When SrPdPt2 (No. 166) is calculated with r2SCAN, the interband contribution to ε2 at 3 eV is 9.7 and the interband contribution to ε2 at 5 eV is 4.9. When LiSr2InGe2 (No. 62) is calculated with r2SCAN, the interband contribution to ε2 at 0.5 eV is 2.4, the interband contribution to ε2 at 0.75 eV is 3.8, the interband contribution to ε2 at 1 eV is 5.3, the interband contribution to ε2 at 1.25 eV is 9.8, the interband contribution to ε2 at 1.5 eV is 15 and the interband contribution to ε2 at 2 eV is 25. When TaV (No. 63) is calculated with r2SCAN, the interband contribution to ε2 at 0.5 eV is 60, the interband contribution to ε2 at 0.75 eV is 51, the interband contribution to ε2 at 1 eV is 45, the interband contribution to ε2 at 1.25 eV is 41, the interband contribution to ε2 at 1.5 eV is 39 and the interband contribution to ε2 at 2 eV is 40. When Hf5Ga2Sb (No. 140) is calculated with r2SCAN, the interband contribution to ε2 at 0.5 eV is 74, the interband contribution to ε2 at 0.75 eV is 38, the interband contribution to ε2 at 1 eV is 28, the interband contribution to ε2 at 1.25 eV is 18, the interband contribution to ε2 at 1.5 eV is 15 and the interband contribution to ε2 at 2 eV is 15. When ScMgAl2 (No. 123) is calculated with r2SCAN, the interband contribution to ε2 at 3 eV is 14 and the interband contribution to ε2 at 5 eV is 10. When SrPdIn2Ge (I4mm) is calculated with r2SCAN, the interband contribution to ε2 at 0.5 eV is 17, the interband contribution to ε2 at 0.75 eV is 11, the interband contribution to ε2 at 1 eV is 9.4, the interband contribution to ε2 at 1.25 eV is 12, the interband contribution to ε2 at 1.5 eV is 17 and the interband contribution to ε2 at 2 eV is 27. When CaRh2Zn4 (No. 136) is calculated with r2SCAN, the interband contribution to ε2 at 3 eV is 10 and the interband contribution to ε2 at 5 eV is 4.9. When Ba4CaMg3 (Pmmm) is calculated with r2SCAN, the interband contribution to ε2 at 0.5 eV is 60, the interband contribution to ε2 at 0.75 eV is 38, the interband contribution to ε2 at 1 eV is 26, the interband contribution to ε2 at 1.25 eV is 16, the interband contribution to ε2 at 1.5 eV is 12 and the interband contribution to ε2 at 2 eV is 7.6. We ran r2SCAN on WPd2 (No. 71) and found that its interband contribution to ε2 at 0.5 eV is 33, its interband contribution to ε2 at 0.75 eV is 26, its interband contribution to ε2 at 1 eV is 32, its interband contribution to ε2 at 1.25 eV is 42, its interband contribution to ε2 at 1.5 eV is 36 and its interband contribution to ε2 at 2 eV is 28. We ran r2SCAN on NbMn2 (No. 227) and found that its interband contribution to ε2 at 3 eV is 20 and its interband contribution to ε2 at 5 eV is 11. We ran r2SCAN on BaCaAu4In2 (R-3m) and found that its interband contribution to ε2 at 3 eV is 7.3 and its interband contribution to ε2 at 5 eV is 5.1. When HoCuPb (No. 194) is calculated with r2SCAN, the interband contribution to ε2 at 0.5 eV is 19, the interband contribution to ε2 at 0.75 eV is 21, the interband contribution to ε2 at 1 eV is 50, the interband contribution to ε2 at 1.25 eV is 29, the interband contribution to ε2 at 1.5 eV is 24 and the interband contribution to ε2 at 2 eV is 16. When SrCa4Pd (No. 71) is calculated with r2SCAN, the interband contribution to ε2 at 3 eV is 2.3 and the interband contribution to ε2 at 5 eV is 2.2. We ran r2SCAN on La2Zn4Ga3Ge (No. 115) and found that its interband contribution to ε2 at 3 eV is 18 and its interband contribution to ε2 at 5 eV is 7.4. When Ca2Pd5Ga4 (No. 69) is calculated with r2SCAN, the interband contribution to ε2 at 3 eV is 6.6 and the interband contribution to ε2 at 5 eV is 5.1. We ran r2SCAN+rVV10 on BaAu2BiSb (No. 11) and found that its interband contribution to ε2 at 3 eV is 15 and its interband contribution to ε2 at 5 eV is 6.7.